First-principles data

According to r2SCAN+rVV10, Ac₂Ni₂Se (R3̄m) has a mean imaginary part of the interband dielectric function from 800 to 2500 nm of 17.